| crystal | space group | case | functional | remark | result |
|---|---|---|---|---|---|
| MoSi2 | I4/mmm | interstitial F, under 1 bar of F2, if no compound forms | RPBE on rescaled r2SCAN geometries | not checked against measurements | log10 of the equilibrium concentration of dissolved F in atoms per host atom at 100 °C -42.0; log10 of the equilibrium concentration of dissolved F in atoms per host atom at 400 °C -25.1; log10 of the equilibrium concentration of dissolved F in atoms per host atom at 800 °C -17.2 |
| diamond cubic Si | Fd-3m | Bi on Si's site next to interstitial Si, net spin 1 μB at charge +2 and 0 μB at charge +1, in a metastable form at charge +2 | DD-r2SCAN | one charge is never the lowest (negative U); the pair isn't bound at some charges; such values missed their lab check | E(q = +2, R<sub>eq</sub> of q = +1) − E(q = +2, R<sub>eq</sub> of q = +2) 0.53 eV; E(q = +1, R<sub>eq</sub> of q = +2) − E(q = +1, R<sub>eq</sub> of q = +1) 0.23 eV |
| reactant complex of the gas-phase protolysis Ta((CH3)3CN)(N(CH3)2)3 + N2H4 → Ta((CH3)3CN)(N(CH3)2)2(NH2NH) + HN(CH3)2 | - | singlet | ωB97M-V//ωB97X-D3(BJ) | not checked against measurements | H<sub>rel</sub> (298 K, separated reactants as zero) -45.3 kJ/mol |
| amorphous In-Ga mixed oxide with a molar In-to-Ga ratio of 1:5 | - | O atom (bonded to 3 Ga; 3.08 Å from the defect) at an O vacancy (charge 0; the missing O was bonded to 3 Ga; nearest metals Ga at 1.4 Å, Ga at 1.8 Å, Ga at 2.2 Å, Ga at 3.4 Å and Ga at 3.4 Å) | DFT (r2SCAN) | such values missed their lab check; a learned potential made the glass | C_Q(¹⁷O) 6.36 MHz; η (EFG) 0.52 |
| divanadium nitride | P-31m | O<sub>i</sub>, most stable site, O next to 6 V and 2 N | DFT (r2SCAN) | - | ħω_min of the three O normal modes (frozen host) 59 meV; O LVM energy (middle of 3 modes, fixed host) 59 meV; highest O vibrational frequency ħω in the rigid-lattice approximation 75 meV |
| amorphous In-Ga-Zn oxide (In:Ga:Zn = 1:1:2) | - | Zn atom (bonded to 4 O at 1.88 to 2.39 Å), defect-free, quenched sample 7 | r2SCAN with semicore states | such values missed their lab check; a learned potential made the glass | C_Q(⁶⁷Zn) 57.8 MHz |
| monoclinic hafnium oxide | P2<sub>1</sub>/c | Si<sub>Hf</sub>–S<sub>O</sub>, charge -1, spin 1/2, on the O site with 4 Hf at a mean 2.20 Å, about C1 symmetry, nucleus: O with 4 Hf at 2.13 to 2.34 Å, 5.01 Å from the atom with the most spin | hybrid DFT (HSE06) | this charge is never the stable one | p-projected spin magnetization within the atom's PAW sphere 0.006 electrons |
| a-Al<sub>2</sub>O<sub>3</sub> on a-In<sub>3</sub>GaZn<sub>2</sub>O<sub>8</sub> | - | O atom (bonded to 3 Al at 1.75 to 1.86 Å; 2.6 Å from the defect's centre; 4.9 Å into the amorphous Al2O3 from the interface) at an O vacancy with added H (charge +3; 4.7 Å into the amorphous Al2O3 from the interface) in a stack | r2SCAN ΔSCF on HSE06 geometries | atoms' shifts narrowly missed their lab check; one small model of the interface; includes a wider rearrangement of the stack; atoms move off their sites; the passivant doesn't stay bonded at the defect | core-level shift (CLS) of O 1s from its mean binding energy inside the pristine (defect-free) amorphous Al<sub>2</sub>O<sub>3</sub> 1.42 eV |